Calculated properties

MS-PBEl run on CrHfCN (P3m1), neutral C vacancy (site 2 of 3), vs. pure elements, 48 atoms/cell (remark: doubtful: it includes the strain energy of another functional's geometry) finished: E_form = 1.4 eV
GGA-PBEsol run on Al7P5As2 (R3m), neutral As vacancy (site 2 of 2), 56-atom cell (remark: doubtful: the moment doesn't fit the electron count, so bands are partly filled on this k-mesh) finished: M_tot per cell = 0.778 μB, largest local magnetic moment (spin contribution) = 0.071 μB
r²SCAN run on Pt4Ag (C2/m) finished: bulk modulus B = 229 GPa
GGA-PBEsol run on Cr4Al (I4/m) finished: volume = 12 A^3/atom